First-principles data

According to vdW-DF, 2H-tungsten disulfide (P6$_{3}$/mmc) (+1.5% (0001) biaxial strain, out-of-plane dimension fixed) has a strain energy E$_{s}$ of 6.801 meV atom⁻¹ and a mean in-plane normal stress in the tension-positive convention of 3.600 GPa.

According to PET-OMat-S (machine-learned potential), D022 Ni$_{3}$V (shear strain of +3.38% between the [100] and [001] directions) has a strain energy E$_{s}$ of 5.228 meV atom⁻¹ and a shearing stress (τ) of 4.459 GPa.

At the PET-OMat-S (machine-learned potential) level, Sr$_{2}$SeH$_{2}$ (I4/mmm) (shear strain of +2.25% between the [110] and [001] directions) shows a strain energy E$_{s}$ of 0.420 meV atom⁻¹ and a shearing stress (τ) of 0.291 GPa.

At the PET-OMAD-S+D3(BJ) (machine-learned potential) level, SrMg2N2 (P-3m1) (+1% biaxial strain in the (0001) plane) shows a strain energy E$_{s}$ of 1.987 meV atom⁻¹ and a mean in-plane normal stress in the tension-positive convention of 2.250 GPa.

At the LDA level, β-copper mercury iodide (I$\bar{4}$2m) (+1.5% [001] uniaxial strain) shows a strain energy E$_{s}$ of 0.379 meV atom⁻¹ and a uniaxial stress (+ tensile, − compressive) of 0.249 GPa.

According to CHGNet 0.3.0 (machine-learned potential), KNO3 (R3m) (-0.5% biaxial strain in the (10-10) plane) has a strain energy E$_{s}$ of 0.059 meV atom⁻¹ and a mean in-plane normal stress in the tension-positive convention of -0.123 GPa.

At the r²SCAN-L level, RbYS2 (P63/mmc) (+2.25% biaxial strain in the (10-10) plane) shows a strain energy E$_{s}$ of 7.158 meV atom⁻¹ and a mean in-plane normal stress in the tension-positive convention of 1.992 GPa.

At the PBEsol level, BaTeSe$_{2}$ (P4mm) (-1% (001) biaxial strain) shows a strain energy E$_{s}$ of 2.823 meV atom⁻¹ and a mean in-plane normal stress in the tension-positive convention of -1.518 GPa.

At the rev-vdW-DF2 level, SnGeO$_{2}$ (P4/nmm) (+1% [100] uniaxial strain) shows a strain energy E$_{s}$ of 0.027 meV atom⁻¹ and a uniaxial stress (+ tensile, − compressive) of 0.225 GPa.

According to PBEsol, Ce$_{2}$N$_{2}$Se (P$\bar{3}$m1) (-2% (0001) biaxial strain) has a strain energy E$_{s}$ of 11.77 meV atom⁻¹ and a mean in-plane normal stress in the tension-positive convention of -5.202 GPa.

According to PET-OMat-S (machine-learned potential), NaGeSb (P6$_{3}$mc) (-1% (0001) biaxial strain) has a strain energy E$_{s}$ of 1.226 meV atom⁻¹ and a mean in-plane normal stress in the tension-positive convention of -0.690 GPa.

According to rVV10, Mo$_{3}$WTe$_{8}$ (Imm2) (+3% (010) biaxial strain) has a strain energy E$_{s}$ of 19.29 meV atom⁻¹ and a mean in-plane normal stress in the tension-positive convention of 3.720 GPa.

At the PBEsol level, Cd$_{3}$Mg$_{2}$S$_{4}$Se (R3m) (-0.75% (10$\bar{1}$0) biaxial strain) shows a strain energy E$_{s}$ of 0.668 meV atom⁻¹ and a mean in-plane normal stress in the tension-positive convention of -0.583 GPa.

According to PET-OMat-S (machine-learned potential), Ir$_{7}$Ag (P4/mmm) (-0.5% (110) biaxial strain) has a strain energy E$_{s}$ of 1.046 meV atom⁻¹ and a mean in-plane normal stress in the tension-positive convention of -2.281 GPa.

At the r2SCAN level, La$_{2}$MgGeO$_{6}$ (R$\bar{3}$) ([11$\bar{2}$0] axis strained by +3%, remaining dimensions unchanged) shows a strain energy E$_{s}$ of 9.386 meV atom⁻¹ and a uniaxial stress (+ tensile, − compressive) of 8.285 GPa.

At the PET-OMAD-S+D3(BJ) (machine-learned potential) level, zinc-blende boron arsenide ([001] axis strained by +2%, remaining dimensions unchanged) shows a strain energy E$_{s}$ of 4.221 meV atom⁻¹ and a uniaxial stress (+ tensile, − compressive) of 4.998 GPa.

At the r2SCAN level, SiSn (Fmmm) (+1.6% (010) biaxial strain) shows a strain energy E$_{s}$ of 5.087 meV atom⁻¹ and a mean in-plane normal stress in the tension-positive convention of 1.728 GPa.

According to AM05, SrCaO2 (R-3m) (-1.5% biaxial strain in the (11-20) plane) has a strain energy E$_{s}$ of 4.676 meV atom⁻¹ and a mean in-plane normal stress in the tension-positive convention of -3.333 GPa.

According to r²SCAN+D3(BJ), HSbS$_{2}$ (C2/m) (+0.8% (010) biaxial strain) has a strain energy E$_{s}$ of 0.335 meV atom⁻¹ and a mean in-plane normal stress in the tension-positive convention of 0.317 GPa.

At the PET-OMAD-S (machine-learned potential) level, FeB (P-6m2) (+2.25% biaxial strain in the (11-20) plane, other dimensions held) shows a strain energy E$_{s}$ of 16.62 meV atom⁻¹ and a mean in-plane normal stress in the tension-positive convention of 14.49 GPa.

According to r2SCAN, wurtzite gallium phosphide (P6$_{3}$mc) (+3% (11$\bar{2}$0) biaxial strain, out-of-plane dimension fixed) has a strain energy E$_{s}$ of 22.85 meV atom⁻¹ and a mean in-plane normal stress in the tension-positive convention of 5.831 GPa.

At the PET-OMAD-S (machine-learned potential) level, Be$_{4}$Si$_{3}$CN$_{8}$ (C2) (-2.4% [001] uniaxial strain) shows a strain energy E$_{s}$ of 6.951 meV atom⁻¹ and a uniaxial stress (+ tensile, − compressive) of -11.63 GPa.

At the PET-MAD-S 1.6+D3(BJ) (machine-learned potential) level, SnZrHfS$_{6}$ (Cm) (-1% (001) biaxial strain) shows a strain energy E$_{s}$ of 2.307 meV atom⁻¹ and a mean in-plane normal stress in the tension-positive convention of -1.600 GPa.

According to MACE-MPA-0 (machine-learned potential), rhombohedral BTO (+1.6% (11$\bar{2}$0) biaxial strain, out-of-plane dimension fixed) has a strain energy E$_{s}$ of 4.954 meV atom⁻¹ and a mean in-plane normal stress in the tension-positive convention of 3.456 GPa.

According to SOGGA, 27R-silicon carbide ([1$\bar{1}$00] axis strained by +3%, remaining dimensions unchanged) has a strain energy E$_{s}$ of 13.74 meV atom⁻¹ and a uniaxial stress (+ tensile, − compressive) of 14.06 GPa.

At the r2SCAN level, Al$_{2}$GaNP$_{2}$ (P3m1) (+0.5% (0001) biaxial strain) shows a strain energy E$_{s}$ of 0.557 meV atom⁻¹ and a mean in-plane normal stress in the tension-positive convention of 1.116 GPa.

According to B1WC, tantalum phosphide (I4$_{1}$md) (-0.8% [110] uniaxial strain) has a strain energy E$_{s}$ of 1.580 meV atom⁻¹ and a uniaxial stress (+ tensile, − compressive) of -3.736 GPa.

At the LDA level, rhombohedral indium(III) oxide (-0.75% (11$\bar{2}$0) biaxial strain) shows a strain energy E$_{s}$ of 1.102 meV atom⁻¹ and a mean in-plane normal stress in the tension-positive convention of -1.893 GPa.

According to HSE06, rock-salt tin monoselenide (-4.5% [111] uniaxial strain) has a strain energy E$_{s}$ of 8.419 meV atom⁻¹ and a uniaxial stress (+ tensile, − compressive) of -2.137 GPa.

At the GAM level, Cu2InGaSe4 (I-4) (+2% uniaxial strain along [110]) shows a strain energy E$_{s}$ of 1.660 meV atom⁻¹ and a uniaxial stress (+ tensile, − compressive) of 1.101 GPa.

At the PBEsol level, In4Ga2As3Sb3 (P3m1) (+1% uniaxial strain along [1-100]) shows a strain energy E$_{s}$ of 0.601 meV atom⁻¹ and a uniaxial stress (+ tensile, − compressive) of 0.652 GPa.

According to MACE-MPA-0 (machine-learned potential), Ni$_{7}$Mn (Fm$\bar{3}$m) (-2.25% (001) biaxial strain, out-of-plane dimension fixed) has a strain energy E$_{s}$ of 16.78 meV atom⁻¹ and a mean in-plane normal stress in the tension-positive convention of -11.46 GPa.